GGA-PBEsol gives tetragonal Zr6RuRh (No. 139) an incompressibility of 128 GPa.
PET-MAD-S 1.6 (machine-learned potential) gives Pd2CuSn4 (R-3m) an incompressibility of 85 GPa.
GGA-PBEsol predicts that Mg2Pd2TeSeO12 (C2) has an incompressibility of 126 GPa.
PET-OMat-S (machine-learned potential) gives Nb6Re7 (R-3m) an incompressibility of 252 GPa.
PET-OMat-S (machine-learned potential) predicts that monoclinic CoTiRhSe4 (No. 8) has an incompressibility of 62 GPa.
GGA-PBEsol gives monoclinic CsAsH (No. 12) an incompressibility of 11 GPa.
PET-OMat-S (machine-learned potential) predicts that MnFe6Ga6 (Immm) has an incompressibility of 119 GPa.
SevenNet-0 (machine-learned potential) predicts that tetragonal Ni5SnSb (No. 123) has an incompressibility of 163 GPa.
PET-MAD-S 1.6 (machine-learned potential) gives trigonal Ga3B3As4P2 (No. 156) an incompressibility of 97 GPa.
r²SCAN predicts that tetragonal niobyl arsenate (NbAsO5) (No. 129) has an incompressibility of 106 GPa.
WC predicts that tetragonal CdZrN2 (No. 141) has an incompressibility of 189 GPa.
rVV10 predicts that orthorhombic V3Hf4Ga (No. 47) (remark: doubtful) has an incompressibility of 113 GPa.
GGA-PBEsol predicts that tetragonal TaCo2Al5 (No. 139) has an incompressibility of 157 GPa.
MACE-MPA-0 (machine-learned potential) predicts that Pd5Ni7 (Cmmm) has an incompressibility of 180 GPa.
PET-OMat-S (machine-learned potential) predicts that rhombohedral Y2MnZrS6 (No. 146) has an incompressibility of 65 GPa.
GGA-PBEsol gives tetragonal TaPt2Ni (No. 119) an incompressibility of 277 GPa.
WC gives trigonal diindium selenide (In2Se) (No. 164) an incompressibility of 35 GPa.
PET-OMat-S (machine-learned potential) predicts that trigonal Fe3CoPdCu (No. 156) has an incompressibility of 164 GPa.
PET-MAD-S 1.6 (machine-learned potential) predicts that monoclinic WMo2NbO8 (No. 10) has an incompressibility of 258 GPa.
MACE-MPA-0 (machine-learned potential) predicts that trigonal NaCaLaBr6 (No. 143) (on the lattice of NaPbLaBr6) has an incompressibility of 27 GPa.
GGA-PBEsol predicts that tetragonal ordered In0.8Al0.2P0.6Sb0.4 (No. 119) has an incompressibility of 58 GPa.
PET-MAD-S 1.6 (machine-learned potential) predicts that triclinic SrLa2Al2Ge4 (No. 1) (P1 order) has an incompressibility of 60 GPa.
GGA-PBEsol gives triclinic Zr10CrW (No. 2) an incompressibility of 104 GPa.
MACE-MPA-0 (machine-learned potential) gives MoCu3Te4 (P-43m) an incompressibility of 24 GPa.
GGA-PBEsol gives hexagonal NbAuAl (No. 194) an incompressibility of 172 GPa.
PET-OMat-S (machine-learned potential) predicts that tetragonal SrFeSn3 (No. 107) has an incompressibility of 54 GPa.
r²SCAN predicts that tetragonal PdAu6In (No. 139) has an incompressibility of 147 GPa.
r²SCAN gives Zr2VMnGe2 (P-4m2) (remark: doubtful) an incompressibility of 126 GPa.
r²SCAN gives Ti5In3 (Cmmm) an incompressibility of 108 GPa.
PET-OMat-S (machine-learned potential) gives orthorhombic Cu2InBSe4 (No. 39) an incompressibility of 64 GPa.
PET-MAD-S 1.6 (machine-learned potential) gives monoclinic ordered MgSnP1.5As0.5 (No. 5) an incompressibility of 57 GPa.
SevenNet-l3i5 (machine-learned potential) gives orthorhombic cadmium iron oxide (CdFe2O4) (No. 74) an incompressibility of 160 GPa.